Computed values

When F-covered Al(100) at a coverage of 9.4 F atoms/nm², starting from the clean surface (1.27 nm^2 surface supercell) is calculated with r2SCAN+rVV10 (remark: a rebuilt layer, which a real surface needn't reach; from a provisional projection), the average ICOHP of the intact Al–Al back bonds before surface modification, for a lifted surface Al that binds 5 added F is -2.57 eV and the mean ICOHP of the surviving back bonds to aluminum after modification, for a lifted surface aluminum atom bonded to 5 of the added fluorine atoms is -0.62 eV.